compound, system, theory, remark, result
"Al(CH3)3(ads) → Al(CH3)2(ads) + CH3(ads) on Al3Ti(110) (Al termination, Cl precoverage 10.0 nm⁻²)", 1.4 nm² cell, r2SCAN+rVV10//rev-vdW-DF2, this method puts whole depositions too far uphill; the surface itself rearranges; the layer rearranges into a lower form than its reference; an adsorbed state may be short-lived; the layer has a lower arrangement that the search missed; may include a further rebuilding of the surface, reaction energy (each species adsorbed separately) 0.21 eV
(01-12) InF3 surface, "ligand transfer F* + AlCl(CH3)2 → CH3* + AlFCl(CH3), which hands CH3 to a top In atom (originally bonded to 6 F; already with 2 CH3 in place of as many F), 1.17 nm² cell", ωB97M-V//r2SCAN+rVV10, not checked against measurements; other bonds change too, "reaction energy (from the separated reactants to the separated products) 0.05 eV; reaction energy (from the separated reactants to the adsorbed products, before desorption) -2.89 eV; desorption energy of the gaseous product 2.94 eV"
am-HfO2 with 6.7 F per nm² of surface, "etch step *HfF5 + *O + HF(g) + H2O(g) → *HfF5-F + *O-H + H2O(g) (HF splitting its H-F bond over HfF5 and O, with H2O as the proton's relay), at a site where one Hf atom starts bonded to F at 1.89, F at 2.06, F at 2.09, F at 2.15, F at 2.16, O at 1.96 Å, 1.19 nm² cell", HSE06-D3(BJ)//r2SCAN+rVV10, "not checked against measurements; an adsorbed atom ends beneath the surface; one patch of a glass that a learned potential made; one site of one small amorphous model; the surface is metastable, as it has a lower form", "reaction energy (from the separated reactants to the separated products, at the best site found) -0.72 eV"
reaction Hf(CH3O)(MeCp)2(CH3)(NH2)* + H* → Hf(CH3O)(MeCp)2(NH2)* + CH4* on Hf/N-terminated HfN(100), -, optB88-vdW//rev-vdW-DF2, this method puts whole depositions too far uphill, reaction energy (each species adsorbed separately) -0.80 eV
PH2* dissociation to PH* and H* on Mo/Si-terminated t-MoSi2(110), -, r2SCAN+rVV10//rev-vdW-DF2, not checked against measurements, reaction energy (each species adsorbed separately) -0.36 eV
elementary step HCHO* → HCO* + H* on F-covered Rh(111) with 11.9 preadsorbed F atoms per nm², 1.01 nm² cell, optB88-vdW//rev-vdW-DF2, not checked against measurements; an adsorbed state may be short-lived, reaction energy (each species adsorbed separately) 1.22 eV
"a-SiO2 surface, OH coverage 4.1 nm⁻²", "reaction O-H* + O-Mn(iPr-amd)* → (O)2Mn* + HiPr-amd (later ligand exchange; following O-H* + Mn(iPr-amd)2 → O-Mn(iPr-amd)* + HiPr-amd; the grafted Mn is bonded to one O and one OH of the surface; iPr-amd = N,N'-diisopropylacetamidinato), 1.45 nm² cell", rev-vdW-DF2//r2SCAN+rVV10, not checked against measurements; one patch of a glass that a learned potential made, "reaction energy (to the separated products, at the best site found) 0.91 eV"
reaction Ir(EtCp)(chd)* + H* → Ir(chd)* + EtCpH* on Ir(100), "EtCpH: 1-ethylcyclopentadiene, chd: 1,3-cyclohexadiene", optB88-vdW//rev-vdW-DF2, "this method puts whole depositions too far uphill; an adsorbed state has a lower form, perhaps behind a barrier", reaction energy (each species adsorbed separately) -3.37 eV
the reaction Al(iPr-amd)(C2H5)* → Al(C2H5)* + iPr-amd* on Al-terminated NiAl(100), "iPr-amd: N,N'-diisopropylacetamidinate", rev-vdW-DF2, this method puts whole depositions too far uphill, reaction energy (each species adsorbed separately) -0.46 eV
"Al(C2H5)2I* → Al(C2H5)I* + C2H5* on the Al/Cu-terminated η2-CuAl(001) surface, indexed with b < c < a", -, rev-vdW-DF2, this method puts whole depositions too far uphill, reaction energy (each species adsorbed separately) -0.16 eV
step AlCl2* + CuI* → AlCl2I* + Cu* on θ-CuAl2(101) terminated by Al/Cu, -, r2SCAN+rVV10//rev-vdW-DF2, this method puts whole depositions too far uphill, reaction energy (each species adsorbed separately) 0.06 eV
RuAl(110) bearing 4.0 F per nm² on the terrace, "etch step *RuF2 + *F → RuF3(g) (the Ru is an adatom, and takes F from the terrace), 1.00 nm² cell", RPBE//r2SCAN+rVV10, not checked against measurements; its electronic state is in doubt; r2SCAN+rVV10's magnetism here may be an artefact, "reaction energy (to the adsorbed products, before desorption) 0.78 eV; reaction energy (to the adsorbed product in its lowest form found) -0.09 eV"
AlH(CH3)2* dissociation to Al(CH3)2* and H* on the Al/Ir-terminated IrAl(110) surface at a preadsorbed Cl coverage of 7.8 nm⁻², 1.02 nm² cell, rev-vdW-DF2, this method puts whole depositions too far uphill; an adsorbed state may be short-lived; it may split as it lands, reaction energy (each species adsorbed separately) -0.58 eV
reaction SiH2Cl2* → SiH2Cl* + Cl* on Si-terminated PtSi(011) (axes b < a < c) precovered with 6.3 Cl per nm², 1.58 nm² cell, RPBE//rev-vdW-DF2, "not checked against measurements; the surface itself rearranges; the layer rearranges into a higher form than its reference, and a lower one may exist", reaction energy (each species adsorbed separately) 1.63 eV
4H-SiC(000-1) with every top-layer C atom bearing a single F, "etch step (*Si)3CF + F(g) → (*Si)2CF2 + *Si• (F• breaking the C-Si back bond, from the C side), 0.98 nm² cell", HSE06-D3(BJ)//r2SCAN+rVV10, "not checked against measurements; a ligand bridges two atoms, which the equation doesn't show; on the hexagonally stacked one of this polytype's two terraces", reaction energy (from the separated reactants to the product) 0.07 eV
"OH-containing amorphous SiO2 (OH/Si molar ratio 1/6, cell composition Si36O75H6)", "reaction Si-O + CH3OH → Si-OCH3 + H-O of one molecule with one Si-O bond, lowest found in a search over such bonds", PBE0-D3(BJ) on r2SCAN+rVV10 geometries, the same calculation in r2SCAN+rVV10 missed its lab check on reaction energies; the glass is a bond-switching model, "reaction energy (from the free gas and the empty glass, negative if favourable) -0.62 eV"
reaction Al(N(CH3)2)2* → Al(N(CH3)2)* + N(CH3)2* on Al/Co-terminated CoAl(110) precovered with 14.3 Al per nm², 0.91 nm² cell, rev-vdW-DF2, this method puts whole depositions too far uphill, reaction energy (each species adsorbed separately) 0.29 eV
amorphous Si3N4 slab bearing 4.3 NH2 and 4.3 NH per square nanometer of surface, "etch step (*N)3Si(NH2) + HF(g) + NH3(g) → (*N)2SiF(NH2) + *NH + NH3(g) (HF breaking the Si-N back bond, with NH3 as the proton's relay), at the Si that starts bonded to N at 1.73, N at 1.73, N at 1.79 and N at 1.79 Å, whose 1.79 Å bond breaks, 1.16 nm² cell", HSE06-D3(BJ)//r2SCAN+rVV10, "not checked against measurements; one patch of a glass that a learned potential made; one site of one small amorphous model; the product has a lower form; the surface is metastable, as it has a lower form", "reaction energy (from the separated reactants to the separated products, at the best site found) -1.98 eV"
reaction Si2H6* → 2 SiH3* on Ru/Si-terminated CsCl-type RuSi(110) precovered with 6.2 CO per nm², 0.97 nm² cell, r2SCAN+rVV10//rev-vdW-DF2, not checked against measurements; an adsorbate has partly split; an adsorbed state may be short-lived; it may split as it lands, reaction energy (each species adsorbed separately) -1.66 eV
decomposition of surface-bound N2O to surface-bound N2 and O on Ru(0001) with 9.8 coadsorbed CO per nm², 1.02 nm² cell, RPBE//rev-vdW-DF2, not checked against measurements, reaction energy (each species adsorbed separately) -2.28 eV
amorphous Nb2O5, "reaction Nb-O + HCl → Nb-Cl + H-O of one molecule with one Nb-O bond, lowest found in a search over such bonds", rev-vdW-DF2 on r2SCAN+rVV10 geometries, the same calculation in r2SCAN+rVV10 missed its lab check on reaction energies; a learned potential made the glass; the search is unsure in glasses with a metal; the attacked bond doesn't fully break, "reaction energy (from the free gas and the empty glass, negative if favourable) -1.06 eV"
Ge(001)-(2×1) with no spectator adsorbates around the reaction site, "reaction GaCH3* → Ga* + CH3* (decomposition of an adsorbed fragment; the group's CH3 moves to a surface Ge atom that is three or more bonds from its site) bridging neighbouring atoms of two dimers in one row (Ge and Ge), 2.56 nm² cell", RPBE//r2SCAN+rVV10, not checked against measurements, "reaction energy -0.32 eV; reaction energy (to the product, at the best site found) -0.71 eV"
otherwise H-covered Si(001) with a (2×1) reconstruction, "reaction SbCl3(g) → SbCl2* + Cl* (dissociative adsorption) at neighbouring atoms of two dimers in one row (bare Si and bare Si), 2.36 nm² cell", r2SCAN+rVV10, not checked against measurements, reaction energy (from the separated reactants to the product) -2.98 eV
reaction AlH(CH3)2* → AlH(CH3)* + CH3* on the Al/Sc termination of Al3Sc(111) precovered by Br at 8.6 per nm², 1.16 nm² cell, RPBE//rev-vdW-DF2, this method puts whole depositions too far uphill; an adsorbed state may be short-lived, reaction energy (each species adsorbed separately) 1.07 eV
H-terminated Si0.5Ge0.5(100)-(2×1) with one H per dimer atom, "etch step (*Ge)(*Si)(*SiH)GeH + Cl2(g) → (*Ge)(*SiH)GeHCl + *SiCl (Cl2 breaking the Ge-Si back bond), at the Ge that starts bonded to H at 1.54, Si at 2.40, Si at 2.46 and Ge at 2.44 Å, whose 2.40 Å bond breaks, 1.22 nm² cell", RPBE//r2SCAN+rVV10, not checked against measurements; one random arrangement of the alloy, reaction energy (from the separated reactants to the product) -1.10 eV
(100) surface of β-ZrF4, "ligand transfer F* + CH3COOH → CH3COO* + HF, which hands CH3COO to a top Zr atom (originally bonded to 6 F), 1.54 nm² cell", RPBE//r2SCAN+rVV10, not checked against measurements; the product has a lower form, reaction energy (from the separated reactants to the separated products) 1.23 eV; desorption energy of the gaseous product 0.34 eV
sixfold-coordinated site on the α-AlF3 (01-12) surface, "ligand transfer F* + Al(C2H5)3 → C2H5* + AlF(C2H5)2, which hands C2H5 to a top Al atom (originally bonded to 6 F), 1.92 nm² cell", rev-vdW-DF2//r2SCAN+rVV10, not checked against measurements; the product has a lower form, reaction energy (from the most strongly bound state found to the separated products) 2.75 eV
hydroxylated α-Al2O3(0001) surface (15.3 bridging OH nm⁻²), "reaction O-H* + O-AlEt2* → (O)2AlEt* + C2H6 (later ligand exchange; following O-H* + AlEt3 → O-AlEt2* + C2H6; the grafted Al is bonded to one O and one OH of the surface), 1.37 nm² cell", HSE06-D3(BJ)//r2SCAN+rVV10, not checked against measurements, "reaction energy (to the separated products, at the best site found) -1.60 eV"
the reaction Pt(CH3)2(cod)* + O* → Pt(CH2)(CH3)(cod)* + OH* on Pt(111), "cod: 1,5-cyclooctadiene", rev-vdW-DF2, "this method puts whole depositions too far uphill; an adsorbate's ring lies on the surface, and has nearly left its metal", reaction energy (each species adsorbed separately) -0.13 eV
"H abstraction from adsorbed SiH3N(C(CH3)(NCH3))(CH3), giving SiH2N(C(CH3)(NCH3))(CH3)* and H*, on Sc/Si-terminated ScSi(010) (axes c < a < b)", -, optB88-vdW//rev-vdW-DF2, not checked against measurements, reaction energy (each species adsorbed separately) -0.20 eV
amorphous hydrogenated silicon-rich nitride (SiN:H) with 13 atomic percent hydrogen (simulation cell Si52N56H16), "reaction Si-H + HCl → Si-Cl + H2 of one molecule with one Si-H bond, at one 1.5 Å bond picked for a low transition state and for a low product, with the attacked Si bonded to 1 H, 2 N and 1 Si, and the leaving H to 1 Si", r2SCAN+rVV10, this method missed its lab check on reaction energies; the glass is a bond-switching model, "reaction energy (from the free gas and the empty glass, with the by-product removed to the gas, negative if favourable) -1.29 eV"
amorphous HfAl2O5 network, "reaction Hf-O + NH3 → Hf-NH2 + H-O of one molecule with one Hf-O bond, at one 1.96 Å bond picked for a low product, with the attacked Hf bonded to 6 O, and the leaving O to 2 Hf at an angle of 139° to the bond", rev-vdW-DF2 on r2SCAN+rVV10 geometries, the same calculation in r2SCAN+rVV10 missed its lab check on reaction energies; a learned potential made the glass; other bonds change too; the search is unsure in glasses with a metal, "reaction energy (from the free gas and the empty glass, negative if favourable) -0.24 eV"